Simulation summary

Formula & Symmetry & Method & Result \\
\hline
AlAgSiO4 & No. 161 & r²SCAN & Ag 4d orbital occupancy per atom 9.9; centre of gravity of the occupied Ag 4d states with respect to the top of the valence band -1.27 eV; Al 3p orbital occupancy per atom 0.7; centre of gravity of the occupied Al 3p states with respect to the top of the valence band -4.25 eV; Si 3p orbital occupancy per atom 0.9; centre of gravity of the occupied Si 3p states with respect to the top of the valence band -4.79 eV \\
In2Pd3Ce & No. 62 & r²SCAN & In 5s orbital occupancy per atom 1.1; DOS-weighted average of E − EF over occupied In 5s states -6.07 eV; In 5p orbital occupancy per atom 2.0; DOS-weighted average of E − EF over occupied In 5p states -2.95 eV \\
Ga2Au2MgBa & No. 164 & r²SCAN & Ga 4p orbital occupancy per atom 2.9; DOS-weighted average of E − EF over occupied Ga 4p states -2.74 eV \\
La2ZnSnO6 & R-3 & r²SCAN & La 5d orbital occupancy per atom 1.2; centre of gravity of the occupied La 5d states with respect to the top of the valence band -2.56 eV; La 4f orbital occupancy per atom 0.2; centre of gravity of the occupied La 4f states with respect to the top of the valence band -1.79 eV; Zn 3d orbital occupancy per atom 9.9; centre of gravity of the occupied Zn 3d states with respect to the top of the valence band -4.13 eV \\
Tl2NiC4N4 & No. 14 & r²SCAN & C 2p orbital occupancy per atom 2.5; centre of gravity of the occupied C 2p states with respect to the top of the valence band -3.71 eV; N 2p orbital occupancy per atom 3.6; centre of gravity of the occupied N 2p states with respect to the top of the valence band -3.11 eV \\
NaLaSe2O6 & No. 14 & r²SCAN & La 5d orbital occupancy per atom 1.1; centre of gravity of the occupied La 5d states with respect to the top of the valence band -3.23 eV; La 4f orbital occupancy per atom 0.2; centre of gravity of the occupied La 4f states with respect to the top of the valence band -2.12 eV; Se 4p orbital occupancy per atom 2.2; centre of gravity of the occupied Se 4p states with respect to the top of the valence band -4.79 eV \\
RuK2Cl4F2 & No. 12 & r²SCAN & K 3p orbital occupancy per atom 6.0; centre of gravity of the occupied K 3p states with respect to the top of the valence band -12.50 eV; Ru 4d orbital occupancy per atom 6.0; centre of gravity of the occupied Ru 4d states with respect to the top of the valence band -3.43 eV; Cl 3p orbital occupancy per atom 5.5; centre of gravity of the occupied Cl 3p states with respect to the top of the valence band -2.53 eV \\
Al16Pt9Ca2 & No. 71 & r²SCAN & Pt 5d orbital occupancy per atom 9.1; DOS-weighted average of E − EF over occupied Pt 5d states -4.42 eV; Al 3p orbital occupancy per atom 2.2; DOS-weighted average of E − EF over occupied Al 3p states -4.11 eV \\